First-principles data

* lone Cr adatom at a step of Cu(100) whose edge runs along a close-packed row: transition-state theory on r2SCAN+rVV10 (remark: this method missed its lab check on barriers) jump rate per path over the step edge to the lower terrace at 25 °C 5.8 s⁻¹, jump rate per path over the step edge to the lower terrace at 100 °C 1400 s⁻¹, jump rate per path over the step edge to the lower terrace at 250 °C 700000 s⁻¹, jump rate per path over the step edge to the lower terrace at 400 °C 2.2e+07 s⁻¹
* lone W adatom at a step of Ir(100) whose edge runs along a close-packed row: transition-state theory on r2SCAN+rVV10 (remark: this method missed its lab check on barriers; the adatom is metastable, as it's lower once it enters or rearranges the surface) jump rate per path over the step edge to the lower terrace at 25 °C 8.8e-24 s⁻¹, jump rate per path over the step edge to the lower terrace at 100 °C 1.2e-16 s⁻¹, jump rate per path over the step edge to the lower terrace at 250 °C 1.6e-08 s⁻¹, jump rate per path over the step edge to the lower terrace at 400 °C 0.00051 s⁻¹
* isolated Ag(ads) at step B (triangular microfacet) of Hf(0001): transition-state theory on RPBE with PBEsol's prefactor (remark: the same calculation in r2SCAN+rVV10 missed its lab check on barriers; the program warned about an electronic state) jump rate per path over the step edge to the lower terrace at 25 °C 310 s⁻¹, jump rate per path over the step edge to the lower terrace at 100 °C 27000 s⁻¹, jump rate per path over the step edge to the lower terrace at 250 °C 4.5e+06 s⁻¹, jump rate per path over the step edge to the lower terrace at 400 °C 7.6e+07 s⁻¹